First-principles data

We ran HSE06 hybrid DFT on In2Ga4NP4As [P1] (+1% biaxial strain in the (100) plane, other dimensions held) and found that its computed smallest direct gap is 0.944 eV, its energy relative to the unstrained cell is 2.558 meV/atom and its mean in-plane stress, positive in tension is 1.950 GPa.
We ran r2SCAN meta-GGA on Be2Zn4S2Te3Se [#5] and found that its mean distance from Se to its 4 nearest neighbours is 2.373 Å and its mean distance from Te to its 4 nearest neighbours is 2.567 Å.
When AlGaTe3 [#9] (biaxially strained by +1% in the (100) plane) is calculated with DFT-LDA, the energy relative to the unstrained cell is 1.148 meV/atom and the mean in-plane stress, positive in tension is 0.675 GPa.
We ran GGA-PBEsol on CuSn2GaO4 [#12] (uniaxial [001] strain of +3%) and found that its lowest optical phonon at the zone centre (negative if imaginary) is 77.97 cm⁻¹.
We ran r2SCAN meta-GGA on Hf2SiN [P63/mmc] (remark: without LO-TO splitting) and found that its top optical phonon is 522 cm⁻¹.
We ran r2SCAN meta-GGA on zinc oxide (under +1.5% shear between [0001] and [11-20]) and found that its energy relative to the unstrained cell is 0.327 meV/atom and its shear stress is 0.586 GPa.
When TlAlPAs [#8] is calculated with HSE06 hybrid DFT, the density is 5.636 g/cm³, the mean distance to the nearest neighbour is 2.450 Å, the lattice constant a is 13.68 Å, the lattice constant b is 4.127 Å, the lattice constant c is 7.147 Å and the β of the conventional cell is 99.91 °.
We ran MACE-MPA-0 (machine-learned potential) on Be3Mn3Se4Te2 [P3m1] (remark: not the ground state) and found that its bulk modulus is 45 GPa.
When BaSrHf3S8 [Cm] is calculated with GLLB-SC (remark: doubtful), the hole mass (harmonic mean over directions) is 1.890 m_e.
When rock-salt titanium carbide [#225] ([001] axis strained by +1.5%, remaining dimensions unchanged) is calculated with GGA-PBEsol, the resistivity times mean free path, ρλ (in the basal plane) is 23.56 10⁻¹⁶ Ω m², the resistivity times mean free path, ρλ (along c) is 23.15 10⁻¹⁶ Ω m², the energy relative to the unstrained cell is 3.549 meV/atom and the uniaxial stress, positive in tension is 7.546 GPa.
When Zn3PI3 [Pm] (-2.4% uniaxial strain along [100]) is calculated with GGA-PBEsol, the static permittivity is 9.3.
We ran HSE06 hybrid DFT on ZnHgS2 [Pmn21] (+0.75% biaxial strain in the (001) plane) and found that its lowest optical phonon at the zone centre (negative if imaginary) is 20.97 cm⁻¹.
When BaTi2N3 [Immm] is calculated with GGA-PBEsol, the longitudinal speed of sound in a polycrystal is 7.088 km/s, the transverse speed of sound in a polycrystal is 3.902 km/s and the elastic Debye temperature is 550.2 K.
We ran HSE06 hybrid DFT on Ti5Ta [#189] (remark: doubtful: the cell is unstable against strain in DFT) and found that its elastic constant C44 is 47.81 GPa, its Poisson's ratio (Hill average) is 0.366, its longitudinal speed of sound in a polycrystal is 5.360 km/s, its transverse speed of sound in a polycrystal is 2.461 km/s and its elastic Debye temperature is 318.6 K.
We ran GGA-PBEsol on Zr7TiN4 [#44] and found that its longitudinal speed of sound in a polycrystal is 6.742 km/s, its transverse speed of sound in a polycrystal is 3.607 km/s and its elastic Debye temperature is 483.4 K.
We ran GGA-PBEsol on AgV4GaC2 [#187] and found that its resistivity at 300 K is 22.0 μΩ cm.
When Ti2WCu [#225] is calculated with r2SCAN meta-GGA, the energy of formation is -0.02 eV per atom.
We ran WC on ScZrCoZn [#99] (under +1.5% shear between [001] and [100]) and found that its density of states within about 0.2 eV of the Fermi level is 0.776 states/eV per atom, its mean Fermi velocity is 2.591 10⁵ m/s, its spin polarisation near the Fermi level is 0.70 % and its largest spin moment on one atom is 0.815 μB.
When YbNi2Si2 [#139] (biaxially strained by -0.75% in the (100) plane) is calculated with r2SCAN meta-GGA, the lattice constant c is 9.485 Å, the density is 7.923 g/cm³, the mean distance to the nearest neighbour is 2.419 Å, the shortest distance from Yb to its first shell of neighbours is 3.021 Å, the longest distance from Yb to its first shell of neighbours is 3.090 Å and the strain normal to the (100) plane is 0.592 %.
We ran GGA-PBEsol on CaZn2Al2Se6 [P1] and found that its lowest optical phonon at the zone centre (negative if imaginary) is 50.60 cm⁻¹, its mean electronic relative permittivity is 6.098 and its long-wavelength refractive index (mean over directions) is 2.469.
When In2AlPAs2 [#8] is calculated with HSE06 hybrid DFT, the computed band gap is 1.41 eV.
We ran GGA-PBEsol on In2AlP2As [#156] (remark: doubtful) and found that its static permittivity is 13.5.
We ran r2SCAN meta-GGA on Ca3VN3 [Cmcm] and found that its energy of formation is -1.27 eV per atom.
We ran r2SCAN meta-GGA on Cu3Al3Se4S2 [#8] and found that its density is 4.358 g/cm³, its mean distance to the nearest neighbour is 2.294 Å, its lattice constant a is 6.705 Å, its lattice constant b is 11.63 Å, its lattice constant c is 6.370 Å and its β of the conventional cell is 90.08 °.